Compound & Space group & Case & Method & Remark & Result \\
\hline
GaScN2 & R3m & (11-20) surface, 5.0 Å film & DFT (PBE) & - & electron affinity 3.06 eV \\
Ge3Si5 & R3m & Sb on the Ge site (Sb(Ge)) (site 3 of 3), 1 in 12 & DFT (PBE) & - & substitution energy 0.96 eV \\
LiInO2 & R-3m & (11-20) slab, 6.4 Å film & PBE0@PBE & - & computed smallest direct gap 3.884 eV \\
FeNiTe2 & P-3m1 & (11-20) slab, 7.8 Å film & MACE-MPA-0 (machine-learned potential) & - & surface energy 0.33 J/m² \\
β-Si3N4 & - & O on the N site (O(N)) (site 1 of 2), 1 in 16 & PBE+D3(BJ) & doubtful: it includes the strain energy of another functional's geometry & substitution energy 1.44 eV \\
CsSnIBr2 & P4/mmm & - & DFT (r2SCAN) & doubtful: the cell and its end members may not have kept one structure & energy of mixing from CsSnI3 and CsSnBr3 in the Pm-3m structure 5.457 meV/atom \\
TaWS2Se2 & P-6m2 & - & WC & doubtful & density of states within about 0.4 eV of the Fermi level 0.383 states/eV per atom \\
GaAlP2 & Cm & neutral vacancy on the P sublattice (V(P)) (site 2 of 6), 36-atom cell, from the pure elements & DFT (PBEsol) & - & formation energy 3.49 eV \\
Hg2SSe & P3m1 & neutral Hg-on-Se antisite defect (Hg(Se)), under -3% of biaxial strain in the (0001) plane, 36-atom cell & DFT (PBE) & - & mean outward shift of the defect site's first shell of neighbours 0.174 Å; largest shift of a host atom 0.323 Å \\
GeSi5 & Imm2 & (100) surface, 5.8 Å film, hydrogen-capped & DFT (LDA) & - & computed band gap 1.36 eV \\
FeCoSi4 & R-3m & - & SevenNet-l3i5 (machine-learned potential) & - & volume 12.9 Å³ per atom \\
NaBiS2 & R-3m & (11-20) slab, 8.1 Å film & DFT (PBE) & - & electron affinity 2.94 eV \\